RPBE//rev-vdW-DF2 run on reaction AlH3(N(CH3)3)* → AlH2(N(CH3)3)* + H* on Al-terminated γ-TiAl(110) precovered with 6.6 I per nm², 1.37 nm² cell (remark: the surface itself rearranges; the layer rearranges into a higher form than its reference, and a lower one may exist; may include a further rebuilding of the surface; no saddle was found on the path; it binds differently on the clean surface; the top lies below the separated reactants or products) finished: change in energy of the proposed path's highest point on going from the clean to the covered surface, both measured from the gas = 1.20 eV